DFT results

reaction of Ta(OH)2I3 with H2O to form Ta(OH)3I2 and HI in the gas phase by ωB97X-D3(BJ) => Ta–I bond distance (reacting bond, first reactant) 2.70 Å, Mayer bond order (MBO) of the reactive Ta–I bond in the first reactant 1.01, q_Hirshfeld(Ta) in the first reactant 0.54 e, reacting H-O bond distance in reactant 2 0.96 Å, second-reactant Mayer bond order for the H–O bond that undergoes reaction 1.00